Compound, Space group, System, Method, Remark, A_iso(¹⁷⁷Hf) [MHz], Dipolar ¹⁷⁷Hf hyperfine coupling constant T (A∥ = a_iso + 2T) [MHz]
hafnia, Pca2_1, "La_Hf–F_O center, charge -1, spin 1/2, on the O site with 3 Hf at a mean 2.10 Å, about C1 symmetry, nucleus: Hf with 7 O at 2.06 to 2.22 Å, 3.36 Å from the atom with the most spin", r²SCAN on HSE06 geometries, "hardly checked against measurements for such a metal; this charge is never the stable one; the electron may be partly the host's own; the orbital term is left out, and may be large; the isotropic part lacks core polarization", 26.0, -0.87
zircon-type hafnium silicate, -, "V_O–B_Si center, charge 0, spin 1/2, about Cs symmetry, nucleus: Hf with 7 O at 2.10 to 2.29 Å, 3.61 Å from the atom with the most spin", HSE06 hybrid DFT, "hardly checked against measurements for such a metal; the orbital term is left out, and may be large; the isotropic part lacks core polarization", 69.6, 9.10
HZO, Pc, "Ta_Hf–Sr_Hf center, polar orthorhombic phase, Hf and Zr in alternate (001) planes, charge 0, spin 1/2, about C1 symmetry, nucleus: Hf with 7 O at 2.03 to 2.26 Å, 2.08 Å from the atom with the most spin", HSE06 hybrid DFT, this charge is never the stable one; the isotropic part lacks core polarization, -25.8, -0.82